Calculated properties

At the DD-RSH-CAM level, Ti substituting for Ni in Ba3NiO4 (space group R-3c) (1 in 4) shows a calculated energy of the lowest unoccupied state relative to the highest occupied state of 1.383 eV, a M_tot per cell of 6 μB and a maximum atom-resolved spin moment of 1.789 μB.

At the PBEsol level, trigonal Ni2Au3CuSn6 (space group P-31m) shows a lowest optical phonon frequency at Γ (imaginary shown as negative) of 46.26 cm⁻¹.

According to PBEsol, the (100) surface of Mg2Cd3Se2Te3 (space group I-4m2) (8.9 Å film) has a calculated bandgap energy of 1.62 eV.

According to HSE06, phosphorus at the aluminum position (PAl) in 3R-copper aluminum oxide (site fraction 1/16) has a calculated largest energy gap near the Fermi level of 2.778 eV and a calculated energy of the lowest unoccupied state relative to the highest occupied state of 2.778 eV.

According to PBEsol, tetragonal Ta4Mo3WN4 (space group I4mm) has a density of states N(E) averaged over approximately E_F ± 0.4 eV of 0.241 states/eV per atom and a ΔE_mix vs. P4/nmm TaMoN and P4/nmm TaWN of -0.836 meV/atom.

According to PBEsol, a neutral chlorine self-interstitial (Cl_i) in tetragonal Rb2NaIrCl6 (space group I4/m) (30 atoms/cell) has a M_tot per cell of 0.994 μB and a maximum atom-resolved spin moment of 0.169 μB.

At the r²SCAN level, tetragonal Cd4SSe2Te (100) (space group I-42m) (15.3 Å slab) (remark: doubtful: the cell's symmetry or starting geometry may have kept it from a lower structure) shows a calculated minimum direct energy gap of 0.777 eV.

At the PBEsol level, silver at the gold position (AgAu) in hexagonal Au2Bi3 (space group P63/mmc) (site fraction 1/12) shows a density of states N(E) averaged over approximately E_F ± 0.4 eV of 0.387 states/eV per atom.

At the LDA level, orthorhombic GaAlBAs3 (100) (space group Imm2) (5.6 Å slab) shows an E_vac − E_F of 5.23 eV.

At the PET-OMat-S (machine-learned potential) level, monoclinic Cd2Zn4SSe5 (space group Cm) shows a G_Hill of 22.75 GPa, a VRH Young's modulus of 59.63 GPa, a Γ-point frequency of the computational cell's topmost phonon branch of 283.1 cm⁻¹, a Poisson's ratio (Hill) of 0.310, an isotropic aggregate V_P of 4.050 km/s and a polycrystalline transverse sound velocity of 2.123 km/s.

According to HSE06, rhombohedral ordered ZnS0.25Te0.75 (space group R3m) has a calculated largest energy gap near the Fermi level of 1.431 eV and a calculated energy of the lowest unoccupied state relative to the highest occupied state of 1.431 eV.

At the HSE12s level, cubic Sc6Si2C (111) (space group Fm-3m) (5.0 Å slab) shows a density of states N(E) averaged over approximately E_F ± 0.2 eV of 1.030 states/eV per atom.

According to rVV10, the neutral tellurium vacancy (VTe) (next to 3 Sb) in monoclinic ScSbSeTe2 (space group C2/m) (30-atom host supercell, chemical potentials taken from the elemental phases) (remark: doubtful: it relaxed to a cell whose proportions differ from the given one's by over 8%) has a formation enthalpy of 1.32 eV.

At the HSE06 level, the neutral iridium vacancy (Vac_Ir) in cubic V3Ir (space group Fm-3m) (V-rich limit, 32-atom supercell) (remark: doubtful: it includes the strain energy of another functional's geometry) shows a formation enthalpy of 3.26 eV.

According to HSE06, tetragonal Cs4Ca4AsPSb2 (space group I4mm) has a calculated bandgap energy of 2.21 eV.

At the r²SCAN level, trigonal InGaNAs (11-20) (space group P3m1) (3.8 Å slab) shows an E_vac − E_CBM of 3.45 eV.

According to PBEsol, monoclinic PtNiSb4 (110) (space group P2/m) (6.3 Å slab) has an E_vac − E_CBM of 4.50 eV.

According to PBEsol0, a neutral phosphorus-on-aluminum antisite (PAl) (site 5 of 6) in monoclinic Al6P3AsSb2 (space group Pm) (24 atoms/cell) has a calculated largest energy gap near the Fermi level of 0.880 eV and a calculated energy of the lowest unoccupied state relative to the highest occupied state of 0.880 eV.

At the r²SCAN level, tetragonal CaPb (110) (space group P4/mmm) (10.1 Å slab) shows a surface energy σ of 0.50 J m⁻².

According to HSE06, tetragonal Mo2WAl (space group P4/mmm) has an elastic modulus C33 of 435.4 GPa, an elastic modulus C44 of 101.0 GPa, a Poisson's ratio (Hill) of 0.322, an isotropic aggregate V_P of 5.932 km/s, a polycrystalline transverse sound velocity of 3.043 km/s and a θ_D from the mean sound velocity of 408.6 K.

According to PBEsol, a neutral Al-on-Ni antisite in Ru2CoNi2Al5 (space group P4/mmm) (40-atom cell) has a density of states N(E) averaged over approximately E_F ± 0.4 eV of 0.485 states/eV per atom, a spin polarization near the Fermi level of 1.40 % and a maximum atom-resolved spin moment of 0.494 μB.

According to HSE12, a neutral He interstitial in SnSb4Se7 (space group P21/m) (48-atom cell) has a calculated largest energy gap near the Fermi level of 0.852 eV and a calculated energy of the lowest unoccupied state relative to the highest occupied state of 0.852 eV.

At the PET-OMat-S (machine-learned potential) level, monoclinic K2SnSeTe (space group P21/m) shows a heat of formation of -0.85 eV atom⁻¹.

At the HSE06 level, hexagonal Rh2Al5 (space group P63/mmc) shows a heat of formation of -0.92 eV atom⁻¹.